formula; space group; functional; result
spinel Y2CdTe4; -; HSE06; calculated Eg 0.70 eV
GdBiTe3; R3m, No. 160; r2SCAN+rVV10; "max. atomic moment 7.03 Bohr magnetons; magnetic polarization J 0.00 T; min(E_non-FM) − EFM -1 meV per magnetic atom"
Fe5Al2B; I4/mcm, No. 140; r2SCAN; magnetization M 1.45 Bohr magnetons per atom
antifluorite Mg2Ge; -; strained cells' stresses (r2SCAN+rVV10); AMSET input longitudinal modulus 124 GPa
TaCo5; Cmmm, No. 65; r2SCAN+rVV10; "max. atomic moment 1.76 Bohr magnetons; magnetic polarization J 1.08 T; absolute spin polarisation at the Fermi level 62 %; min(E_non-FM) − EFM 102 meV per magnetic atom"
Magnéli phase V9O17; -; r2SCAN+U; calculated minimum direct energy gap 0.31 eV
LaBiO2I2; P4mm, No. 99; HSE06; calculated Eg 2.33 eV
ScNiSi; Pnma, No. 62; r2SCAN; "ρ 4.95 g/cm^3; E_hull (compound itself excluded from the hull) -46 meV/atom; cohesive energy Ec 5.35 eV atom⁻¹; density of states at the Fermi level 0.43 per eV per atom"
VSiO3; C2/c, No. 15; r2SCAN+U with the gap of HSE06, with independent particles; "extinction coefficient k of the film at 193 nm 0.13; film refractive index at 193 nm 1.77"
ordered Mg0.8Hg0.2S; Cmc2_1, No. 36; HSE06; "calculated minimum direct energy gap 3.33 eV; calculated E_gap with SO coupling 3.31 eV; ρ 3.26 g/cm^3; E_hull (compound itself excluded from the hull) 13 meV/atom"
Sr3PrMn2O8; Amm2, No. 38; Meep, on r2SCAN; "WGP extinction ratio at 248 nm 15.8 dB; wire grid polarizer transmission (248 nm) 56 %"
ordered InAs0.25P0.75; Amm2, No. 38; r2SCAN; "lattice contribution to the thermal conductivity along a at room temperature (Boltzmann transport, r2SCAN functional) 37.80 W m-1 K-1; BTE-calculated b-direction phonon thermal conductivity κph at room temperature in r2SCAN 33.77 W m-1 K-1; κL along c at room temperature (r2SCAN-BTE) 35.83 W m-1 K-1; cutoff MFP giving half of the total lattice thermal conductivity at room temperature by the BTE with the r2SCAN meta-GGA 643.3 nm; isotropic average of the lattice thermal conductivity tensor at room temperature without isotopic disorder (phonon Boltzmann equation, r2SCAN meta-GGA) 35.93 W m-1 K-1; four-phonon scattering rate of heat-carrying phonons normalized to their total rate at room temperature (Boltzmann equation, r2SCAN functional) 27.3 %"